Calculated properties

B3LYP-D4/C-PCM predicts that the first intermediate in the aqueous cleavage of the Si-N bond of Si(NH2)3-NHSiH3 (a cluster model of silicon nitride) by H3PO4 with H3O⁺ (3 further explicit waters, etchant at 1 mol/L, its parts already together, associative path; at this point: adduct) has an interatomic distance r(Si-N) for the bond to the departing group of 1.721 Å, a length of the new Si-O bond of 1.692 Å and a bond angle between the newly attached and departing groups of 118 °.
B3LYP-D4/C-PCM gives the intermediate in the aqueous cleavage of the Si-N bond of Si(OH)3-NH2 (a cluster model of silicon nitride) by HF with HCl (3 further explicit waters, etchant at 1 mol/L, its parts already together, associative path; at this point: adduct) an interatomic distance r(Si-N) for the bond to the departing group of 1.943 Å, a length of the new Si-F bond of 1.702 Å and a bond angle between the newly attached and departing groups of 180 °.
B3LYP-D4/C-PCM gives the second intermediate in the aqueous cleavage of the Si-N bond of Si(CH2SiH3)(OH)2-NHSiH3 (a cluster model of SiCN) by F⁻ (3 further explicit waters, etchant at 1 mol/L, associative path; at this point: adduct) an interatomic distance r(Si-N) for the bond to the departing group of 2.071 Å, a length of the new Si-F bond of 1.724 Å and a bond angle between the newly attached and departing groups of 174 °.
B3LYP-D4/C-PCM predicts that the fourth transition state in the aqueous cleavage of the Si-N bond of Si(NH2)3-NHSi(CH3)3 (a cluster model of SiCN) by HF with H3O⁺ (3 further explicit waters, etchant at 1 mol/L, its parts already together, associative path; at this point: H transfer) has an interatomic distance r(Si-N) for the bond to the departing group of 1.859 Å and an absolute value of the imaginary frequency of 905 1/cm.
B3LYP-D4/C-PCM predicts that the sixth transition state in the aqueous cleavage of the Si-N bond of Si(NHSiH3)2F-NHSiH3 (a cluster model of silicon nitride) by water (helped by H3PO4) (3 further explicit waters, etchant at 1 mol/L, associative path; at this point: Si-O breaks and H transfer) has an interatomic distance r(Si-N) for the bond to the departing group of 1.980 Å and an absolute value of the imaginary frequency of 591 1/cm.
B3LYP-D4/C-PCM predicts that the third transition state in the aqueous cleavage of the Si-N bond of Si(NH2)2F-NHSiH3 (a cluster model of silicon nitride) by acid hydrolysis with H3O⁺ (no further explicit waters, etchant at 1 mol/L, associative path; at this point: Si-N breaks) has an interatomic distance r(Si-N) for the bond to the departing group of 3.097 Å and an absolute value of the imaginary frequency of 142 1/cm.
ωB97X-D3(BJ) predicts that an intermediate in the SiH3SiCl3 + HN(CH3)2 channel of the gas-phase SiH3N(CH3)2 + SiHCl3 reaction (multiplicity = 1, with the newly formed H-N bond, the pre-existing Si-N bond and no other reacting bond) has a Si-N bond length (bond that breaks during the reaction) of 1.85 Å, a Mayer bond index of the Si-N bond that the reaction cleaves of 0.81, a H-Si bond length (bond that breaks during the reaction) of 2.77 Å, a Mayer bond index of the H-Si bond that the reaction cleaves of 0.00, a silicon–silicon distance for the bond formed by the reaction of 4.47 Å and a Mayer bond index for the Si-Si bond formed by the reaction of 0.00.
B3LYP-D4/C-PCM predicts that aqueous SiF-NH at a corner of the cage Si4(NH)6, whose other corners bear H (starting structure, before any attack on the bond at the dash) has an interatomic distance r(Si-N) for the bond to the departing group of 1.723 Å.